Calculated properties

hydroxylated alpha-Al₂O₃ (0001) carrying 15.3 × 10¹⁴ bridging OH/cm², band of the wag of CH2 bonded to two C (one mode per cell) at the reacting site after the step O-H* + Si(nPr)Cl3 → O-Si(nPr)Cl2* + HCl, cell area 1.4 nm² / r2SCAN+rVV10 (remark: not checked against measurements; the product may have lower forms) / IR band intensity per simulation cell (electric field along the surface normal): 0.2 km/mol
cubic AlAs (F-43m), stretched along [210], otherwise unconstrained / r²SCAN / shortest Al–As bond length at peak stress among bonds present in the unstrained crystal: 2.45 Å / length of the longest original Al–As bond at the stress maximum: 2.74 Å
gaseous TiCp, name: (cyclopentadienyl)titanium / binary-encounter-Bethe (BEB) theory on G0W0 levels//ωB97X-D3(BJ) (remark: not checked against measurements; a ground state's spin is unsure) / electron-impact ionization rate constant (Maxwellian EEDF, Te = 2 eV): 2.6e-15 m³/s / electron-impact ionization rate constant (Maxwellian EEDF, Te = 3 eV): 1.1e-14 m³/s / electron-impact ionization rate constant (Maxwellian EEDF, Te = 5 eV): 4.2e-14 m³/s / electron-impact ionization rate constant (Maxwellian EEDF, Te = 10 eV): 1.5e-13 m³/s
HfO2 (Pca21), Ta on Hf's site next to Y on Hf's site, charge -1, spin 1/2, about C1 symmetry, nucleus: Ta with 7 O at 1.95 to 2.29 Å, part of the defect and with the most spin / DD-PBE0 on HSE06 geometries (remark: transition-metal guests' couplings missed their lab check; the electron may be partly the host's own; the orbital term is left out, and may be large; the isotropic part lacks core polarization) / axial component b of the ¹⁸¹Ta hyperfine tensor (A∥ = A_iso + 2b): -76.5 MHz
aqueous Si-O scission with OH⁻ as the etching species (Si(OSiH₃)F₂-OSiH₃ cluster for SiO₂), extra explicit waters: 2, etchant: 1 M, mechanism: associative / r2SCAN-D4/SMD//B3LYP-D4 (remark: this method missed its lab check) / G(TS1) − G(separated reactants) for Si–O bond formation with H transfer at 25 °C: 19.9 kJ/mol / ΔGIM relative to the sum of the isolated reactants (adduct intermediate, T = 25 °C): -60.9 kJ/mol / free energy of the second transition state (Si–O bond breaking) relative to the isolated reactants at 25 °C: -7.8 kJ/mol / Gibbs free energy change from the separated reactants to the product complex at 25 °C: -55.2 kJ/mol
NbAs (I41md), free-standing 0.69 nm thick (100) film, 4 atomic layers, with 2.4 Cl atoms/nm² adsorbed in an ordered layer on the top face / PBEsol on rescaled r2SCAN geometries (remark: a slightly lower magnetic state may exist) / N(EF) per atom of the conductor: 0.734 states/(eV atom)
amorphous Ga-Zn oxide (Ga:Zn = 2:1), Zn atom (bonded to 4 O at 1.96 to 2.16 Å), defect-free, quenched sample 4 / HSE06 on r2SCAN geometries (remark: such values missed their lab check; a learned potential made the glass; the sign means little, as η is near 1) / ⁶⁷Zn quadrupolar coupling constant C_Q: 17.5 MHz
gaseous HfCpF3, name: (cyclopentadienyl)trifluorohafnium / binary-encounter-Bethe (BEB) theory on G0W0 levels//ωB97X-D3(BJ) (remark: not checked against measurements) / 10 eV total electron ionisation (EI) cross-section: 0.00608 Å² / 12 eV total electron ionisation (EI) cross-section: 0.519 Å² / 15 eV total electron ionisation (EI) cross-section: 1.47 Å² / 20 eV total electron ionisation (EI) cross-section: 4.97 Å² / 30 eV total electron ionisation (EI) cross-section: 10.6 Å² / 50 eV total electron ionisation (EI) cross-section: 15.9 Å²
W (Im-3m), Be on W's site / optB86b-vdW on r2SCAN geometries (remark: not checked against measurements) / E_sol(Be) vs. bulk Be: 1.06 eV
cubic Mo (Im-3m), Be diffusing by the vacancy mechanism, occupying the Mo lattice site, associated with a missing Mo atom / r²SCAN / Bader charge of Be in the lowest-energy configuration: 0.66 e / local magnetic moment on Be in the most stable configuration: 0 μB / ΔV_rel (ground state): -10.5 Å³ / minimum Be-Mo distance in the ground state: 2.70 Å
Si(GeH₃)(OH)₂-GeH₃ + H₂O₂ reaction in water (Si–Ge bond oxidation, cluster model of SiGe), 1 explicit waters beyond the reactants, c(etchant) = 1 mol/L, multistep oxidation / PBE0-D3(BJ)/SMD//B3LYP-D4 (remark: this method missed its lab check) / Gibbs free energy of association of the separated reactants into the reactant complex at 25 °C: 20.2 kJ/mol / free energy of activation from the separated reactants to the first transition state at 25 °C (Si–O bond formation with 2 hydrogen transfers): 102.0 kJ/mol / ΔGIM relative to the sum of the isolated reactants (adduct intermediate, T = 25 °C): 69.5 kJ/mol / Gibbs energy at 25 °C of the 2nd TS (forming bond Ge–O, breaking bonds Si–Ge and O–O, one hydrogen transfer) minus that of the separated reactants: 74.8 kJ/mol / Gibbs free energy change from the separated reactants to the product complex at 25 °C: -439.7 kJ/mol
w-AlN, Cr at the Al position, charge state -1, 4 unpaired electrons / r²SCAN / smallest eigenvalue of the on-site force-constant matrix of Cr: 7.6 eV/Å² / on-site force constant of Cr along the intermediate principal axis: 7.6 eV/Å² / largest eigenvalue of the on-site force-constant matrix of Cr: 16.7 eV/Å²